Simulation summary

## Na2Mn2SiSe6 (space group C2/m)
r2SCAN results
d_NN(Si–Se): 2.44 Å
d_NN(Mn–Se): 2.58 Å
d_NN(Na–Se): 2.98 Å

## Au7Ga5 (space group P-1)
r2SCAN results
d_NN(Au–Ga): 2.50 Å

## AgCoCrF6 (space group P-31c)
r²SCAN+U results
d_NN(Cr–F): 1.92 Å
d_NN(Co–F): 2.05 Å
d_NN(Ag–F): 2.45 Å

## ScCuGa (space group P-6m2)
r2SCAN results
d_NN(Cu–Ga): 2.43 Å
d_NN(Sc–Cu): 2.91 Å

## Na3SmTm2Se6 (space group C2/m)
r²SCAN+rVV10 results
d_NN(Tm–Se): 2.83 Å
d_NN(Sm–Se): 2.90 Å
d_NN(Na–Se): 2.95 Å

## KBa2V2F11 (space group C2/m)
r²SCAN+U results
d_NN(V–F): 1.92 Å
d_NN(Ba–F): 2.76 Å
d_NN(K–F): 2.91 Å

## MoNi8 (space group I4/mmm)
r2SCAN results
first-neighbor distance r(Ni–Ni): 2.48 Å
d_NN(Mo–Ni): 2.49 Å

## Gd5As2O10Br (space group C2/m)
r2SCAN results
d_NN(As–O): 1.75 Å
d_NN(Gd–O): 2.24 Å
d_NN(O–Br): 3.18 Å

## C8H14N4NiO8 (space group C2/c)
r²SCAN+rVV10 results
d_NN(O–H): 0.98 Å
d_NN(N–H): 1.03 Å
d_NN(C–H): 1.08 Å
d_NN(C–O): 1.26 Å
d_NN(C–N): 1.31 Å
d_NN(Ni–O): 2.06 Å

## BaAu2AlSe4 (space group I222)
r²SCAN+rVV10 results
d_NN(Al–Se): 2.39 Å
d_NN(Au–Se): 2.50 Å
d_NN(Ba–Se): 3.31 Å

## TlAlPo2 (space group I4/mcm)
r²SCAN+rVV10 results
d_NN(Al–Po): 2.75 Å
first-neighbor distance r(Tl–Tl): 3.48 Å

## ScTaIr6 (space group P4/mmm)
r2SCAN results
first-neighbor distance r(Ir–Ir): 2.73 Å
d_NN(Ta–Ir): 2.73 Å
d_NN(Sc–Ir): 2.77 Å

## Tb2FeSi2 (space group C2/m)
r2SCAN results
d_NN(Fe–Si): 2.39 Å
first-neighbor distance r(Si–Si): 2.49 Å
d_NN(Tb–Si): 2.91 Å

## Mn2Au4Zn3 (space group C2/m)
r2SCAN results
first-neighbor distance r(Zn–Zn): 2.61 Å
d_NN(Au–Zn): 2.62 Å
d_NN(Mn–Au): 2.75 Å

## Tl3Mn2SnBr9 (space group P-3m1)
r²SCAN+U+rVV10 results
d_NN(Mn–Br): 2.60 Å
d_NN(Sn–Br): 2.88 Å
d_NN(Tl–Br): 3.44 Å

## DyCd (space group Pm-3m)
r2SCAN results
d_NN(Dy–Cd): 3.22 Å

## V5Se2S6 (space group C2/m)
r2SCAN results
d_NN(V–S): 2.29 Å
d_NN(V–Se): 2.54 Å

## Rb2CaCdCl6 (space group Fm-3m)
r²SCAN+rVV10 results
d_NN(Cd–Cl): 2.59 Å
d_NN(Ca–Cl): 2.66 Å
d_NN(Rb–Cl): 3.71 Å

## CrRu5 (space group Cm)
r2SCAN results
d_NN(Cr–Ru): 2.60 Å
first-neighbor distance r(Ru–Ru): 2.63 Å

## La4BiAs2Se (space group P2/m)
r²SCAN+rVV10 results
d_NN(La–As): 3.05 Å
d_NN(La–Se): 3.17 Å
d_NN(La–Bi): 3.22 Å

## LaFe4Ge6 (space group I-42m)
r2SCAN results
d_NN(Fe–Ge): 2.32 Å
d_NN(La–Ge): 3.14 Å

## TlCdCo2Cl8 (space group P-1)
r²SCAN+U+rVV10 results
d_NN(Co–Cl): 2.20 Å
d_NN(Cd–Cl): 2.61 Å
d_NN(Tl–Cl): 3.44 Å

## Pt4AuSe8 (space group F-43m)
r2SCAN results
d_NN(Pt–Se): 2.51 Å
d_NN(Au–Se): 2.56 Å

## Mn5Se8 (space group F-43m)
r2SCAN results
d_NN(Mn–Se): 2.47 Å